Computed values

perovskite compound SrZrO₃, (110)-oriented film under 0% biaxial strain, space group P1̄, pseudocubic setting with a ≤ b; r2SCAN+rVV10 (remark: this method missed its lab check; r2SCAN+rVV10 missed a lab check of how strain shifts anatase's soft mode); soft-mode share of the ionic permittivity along b 0.22; soft-mode share of the ionic permittivity along c 0.22
α-cristobalite SiO₂(101) with 4.9 F atoms per nm², ligand transfer F* + SnCl4 → Cl* + SnFCl3, which hands Cl to a top Si atom (originally bonded to 3 O and 1 F), 1.63 nm^2 surface supercell; rev-vdW-DF2//r2SCAN+rVV10 (remark: r2SCAN+rVV10 missed its lab check on barriers); activation barrier (from the adsorbed state) 1.54 eV; transition-state energy (relative to the separated reactants) 1.24 eV; reverse barrier (from the adsorbed products) 0.75 eV; overall barrier (largest rise from any state to a later one, desorption included) 1.54 eV
reaction Co(EtCp)2(g) + 14 HCOOH(g) → Co(s) + 28 CO(g) + 23 H2(g); RPBE//rev-vdW-DF2 (remark: this method missed its lab check, putting depositions too far uphill); electronic reaction energy 29.65 eV; reaction free energy with each gas at 1 bar (200 °C) -0.13 eV; reaction free energy with each gas at 1 bar (300 °C) -5.09 eV; reaction free energy with each gas at 1 bar (400 °C) -10.08 eV
Si₃H₈(ads) → SiH₃SiH₂SiH₂(ads) + H(ads) on MoSi₂(112) (tetragonal, Si termination, F precoverage 14.5 nm⁻²), cell cross-section 1.24 nm^2; harmonic transition-state theory on RPBE//rev-vdW-DF2 (remark: the surface itself rearranges; the layer rearranges into a lower form than its reference; the layer has a lower arrangement that the search missed; the barrier may be far too high, as the path may not begin at the reactant's lowest pose; counts from the reactant's rearranged layer; the top may be too high, as its layer is in a higher form than the reactant's; may include a further rebuilding of the surface; the reactant is unbound in this method, so this means little); log10 of the forward rate constant in s⁻¹ (200 °C) -11.3; log10 of the forward rate constant in s⁻¹ (300 °C) -7.3; log10 of the forward rate constant in s⁻¹ (400 °C) -4.5
gas-phase abstraction Ir(acac)(cod) + CH3 → Ir(cyclo[CH2CH2CHCHCH2CHCHCH])(acac) + CH4, acac: acetylacetonate, cod: 1,5-cyclooctadiene; ωB97M-V//ωB97X-D3(BJ) (remark: this method missed its lab check on activation energies); activation enthalpy at 298 K (from separated reactants, doublet path) 36.0 kJ/mol
amorphous multicomponent oxide with In, Ga and Zn cations in a mole ratio of 1:1:4, metal atom (of those within 4 Å) whose 1s level changes most at an O vacancy (charge +2); HSE06 on r2SCAN geometries (remark: such values missed their lab check, which had only other elements; a learned potential made the glass; some sites include a lasting rearrangement of the glass); size of the quadrupole coupling C_Q of ¹¹⁵In (mean over 6 sites where that is In) 288 MHz; size of the quadrupole coupling C_Q of ¹¹⁵In (lowest of 6 sites where that is In) 197 MHz; size of the quadrupole coupling C_Q of ¹¹⁵In (highest of 6 sites where that is In) 350 MHz; scatter (1σ) of the size of the quadrupole coupling C_Q of ¹¹⁵In (over 6 sites where that is In) 65 MHz
HfZrO₄ (Pc, monoclinic), W–Sc defect pair (WHf–ScHf), polar orthorhombic phase, Hf and Zr in alternate (001) planes, charge 0, spin 1/2, about C1 symmetry, nucleus: Zr with 7 O at 2.03 to 2.25 Å, 3.47 Å from the atom with the most spin; r2SCAN on HSE06 geometries (remark: not checked against measurements); quadrupole coupling eQVzz/h of ⁹¹Zr 21.6 MHz
a-SiCN:H with 21 at.% H (modeled as Si₄₆N₃₂C₂₆H₂₈), reaction Si-C + H2 → Si-H + H-C of one molecule with one Si-C bond, Si–C 1.96 Å, one bond taken as typical, target Si linked to 3 N and 1 C, outgoing C linked to 4 Si at 111°/122°/127° to the bond; PBE0-D3(BJ) on r2SCAN+rVV10 geometries (remark: barely checked against measurements; the glass is a bond-switching model; other bonds change too; this glass's gap and easiest reactions may be those of defects; probably about 0.2 eV too low, to judge by coupled cluster on molecules); transition-state energy (relative to the free gas and the empty glass) 2.41 eV; activation barrier (from the molecule's lowest state beside the bond) 2.38 eV
CH₃-for-Te substitution in a suspended 2H-MoTe₂ monolayer; HSE06 (remark: the same atoms are lower as another defect; such values missed their lab check); transition level above valence band (+1/0) 0.69 eV; transition level below conduction band (+1/0) 0.88 eV; transition level relative to the vacuum level (+1/0) -4.53 eV; transition level above valence band (0/-1) 1.23 eV; transition level below conduction band (0/-1) 0.34 eV; transition level relative to the vacuum level (0/-1) -3.99 eV
a-InGaO (In:Ga = 1:5), 108 O atoms, pristine, quenched model 7; HSE06 on r2SCAN geometries (remark: such values missed their lab check; a learned potential made the glass); mean size of the quadrupole coupling C_Q of ¹⁷O (over all) 4.94 MHz; mean size of the quadrupole coupling C_Q of ¹⁷O (over the 89 bonded to 3 metals) 5.36 MHz; mean size of the quadrupole coupling C_Q of ¹⁷O (over the 19 bonded to 4 metals) 2.99 MHz
hydroxylated monoclinic HfO2(-111), with 2.3 terminal OH and 2.3 bridging OH per nm², band of the C-H stretch of CH bonded to two C and Ru (4 modes per cell) at the reacting site after the step O-H* + Ru(EtCp)(dmpd) → O-Ru(EtCp)* + Hdmpd (dmpd = 2,4-dimethylpentadienyl), 1.3 nm² cell; rev-vdW-DF2 (remark: the product may have lower forms); mean length of the stretching bonds 1.091 Å
clean Ru(0001), C atom (bonded to N and 3 C) of intact adsorbed Ta(NtBu)(NEt2)3, 0.63 nm⁻² coverage; PBEsol ΔSCF on r2SCAN+rVV10 geometries (remark: not checked against measurements); core-level C 1s binding-energy shift (relative to C bonded to N and 3 C in gaseous Ta(NtBu)(NEt2)3, after adding the adsorbate-free surface's work function) 0.32 eV